DFT results

Crystal; Symmetry; Theory; Result
Hf-Rh compound Hf3Rh5; Cmmm; r2SCAN; nearest neighbours (Hf–Rh) 2.62 Å
chalcopyrite beryllium silicon nitride; I-42d; r²SCAN shifted to the HSE06 gap; "refractive index at long wavelengths 2.03; electronic permittivity 4.12; refractive index at 589 nm 2.06; birefringence at long wavelengths 0.001; birefringence at 589 nm 0.001; Abbe number 57"
Ca2CuScO3Se; P4/nmm; r²SCAN shifted to the HSE06 gap; "refractive index at 589 nm (across c) 2.37; refractive index at 589 nm (along c) 2.34"
Cs2TiP4O13; P-1; r2SCAN; "energy above hull 0.0 meV/atom; cohesive energy 5.40 eV/atom; density 3.36 g/cm³"
TmNi2Al3; P6/mmm; r2SCAN; "shear modulus 81.5 GPa; Young's modulus 202 GPa; Poisson ratio 0.24; density 6.62 g/cm³; hydrostatic bulk modulus 127 GPa; universal anisotropy index 0.05"
indium oxyfluoride; P41212; r2SCAN; "electron mass (in the ab plane) 0.32 m_e; electron mass (along c) 0.27 m_e"
Sr4PCl5; Immm; r²SCAN+rVV10; "mean Bader basin volume (Sr) 19.4 Å³; mean Bader basin volume (P) 40.8 Å³; mean Bader basin volume (Cl) 34.7 Å³"
magnesium protactinium oxide (MgPa4O10); I4/m; r2SCAN; field gradient Vzz (Mg) 0.02 ×10²¹ V/m²
rubidium telluride; P63/mmc; r²SCAN+rVV10; volume 41.3 Å³ per atom
zirconium oxide (Zr6O); P-31m; r2SCAN; states at the Fermi level 0.57 per eV per atom
Ti4Ge2CN; P-3m1; r2SCAN; "nearest neighbours (Ti–N) 2.10 Å; nearest neighbours (Ti–C) 2.11 Å; nearest neighbours (Ti–Ge) 2.71 Å"
Pb2Pa2Se7; Imm2; r²SCAN+rVV10; "nearest neighbours (Pb–Se) 2.78 Å; nearest neighbours (Pa–Se) 2.83 Å"